When Mg3HfTi5O3N6 [C2/m] is calculated with DFT (r2SCAN), the net spin moment is 0.0 μB/atom.
We ran DFT (r2SCAN) on Pt2FeNa [Pnma] and found that its net spin moment is 0.0 μB/atom.
When AlGaCo2 [Fm-3m] is calculated with r²SCAN+rVV10, the net spin moment is 0.0 μB/atom.
When Ni3Mg2Ge [R-3m] is calculated with DFT (r2SCAN), the net spin moment is 0.0 μB/atom.
We ran r²SCAN+U+rVV10 on Cu3ScO6 [Cmmm] and found that its net spin moment is 0.0 μB/atom.
When Al3ScCaO7 [P-1] is calculated with hybrid DFT (HSE06), the net spin moment is 0.0 μB/atom.
When Ag2K4Se [I-42d] is calculated with r²SCAN+rVV10, the net spin moment is 0.0 μB/atom.
When Nb4AlLaSr3SiO14 [P21] is calculated with DFT (r2SCAN), the net spin moment is 0.0 μB/atom.
When PdZr12C8Sb8 [R-3m] is calculated with DFT (r2SCAN), the net spin moment is 0.0 μB/atom.
We ran hybrid DFT (HSE06) on ZnCdS2 [P-4m2] and found that its net spin moment is 0.0 μB/atom.
We ran HSE06+D3 on SnHgAg2TeS3 [Cm] and found that its net spin moment is 0.0 μB/atom.
When V3O7 [C2] is calculated with DFT (r2SCAN) (remark: the magnetic order is undecided), the net spin moment is 0.1 μB/atom.
We ran DFT (r2SCAN) on CoFeTaTiAs2 [Pmn21] and found that its net spin moment is 0.0 μB/atom.
When Zn5CuS5Cl [Pmc21] is calculated with r²SCAN+rVV10, the net spin moment is 0.0 μB/atom.
We ran DFT (r2SCAN) on NbSi2N4 [P-6m2] and found that its net spin moment is 0.0 μB/atom.
When Ni7Co12Li2 [P-6] is calculated with DFT (r2SCAN), the net spin moment is 1.2 μB/atom.